rhombohedral Po, (10-10) slab, 12.4 Å film by HSE12 -> calculated VBM–CBM gap 0.00 eV [measured: bulk Po (β, simple rhombohedral, R-3m): band gap 0 eV (metallic, no gap)]
Sr5Ca2 in C2/c, monoclinic, (0 0 1) slab, 10.6 Å film by GGA-PBEsol -> calculated VBM–CBM gap 0.00 eV
Ba2OHI, (100)-oriented film, about 12 Å thick (on the ordered crystal's own axes) by r²SCAN -> calculated VBM–CBM gap 3.58 eV
BaFeSi3 in I4mm, tetragonal by HSE -> calculated VBM–CBM gap 0.00 eV
Ti3Ni3GeSi2 in P-62m, hexagonal by r²SCAN -> calculated VBM–CBM gap 0.00 eV
Ti3Te in Pm-3m, cubic, (1 1 1) slab, 14.1 Å film by GGA-PBEsol -> calculated VBM–CBM gap 0.00 eV
SnGe4SSe4 in R3m, rhombohedral, (11-20) slab, 3.9 Å film by HSE -> calculated VBM–CBM gap 1.58 eV
La5In3 in I4/mcm, tetragonal by HISS -> calculated VBM–CBM gap 0.00 eV